{"compound": "stannous hydroxychloride", "space_group": "C2/m, No. 12", "method": "an optimally tuned hybrid (PBE-based)", "tuned short-range Fock exchange fraction α [%]": 40.8, "⟨r²⟩ − ⟨r⟩² of the Wannier function used for tuning [Å²]": 1.95}
{"compound": "Ba2TbWO6", "space_group": "Fm-3m, No. 225", "method": "r2SCAN", "remark": "4f levels left out", "calculated electronic band gap [eV]": 0.00}